Calculated properties

1. YCu3Al2 (Cmmm), neutral Cu vacancy (8-fold site), 36-atom cell: r2SCAN mean outward NN displacement Δr around the defect -0.029 Å, largest atomic shift in the host crystal 0.059 Å